* AlCl3 [C2/m], sheet, 2 layers: PBE+D3(BJ) cleavage energy 0.19 J/m2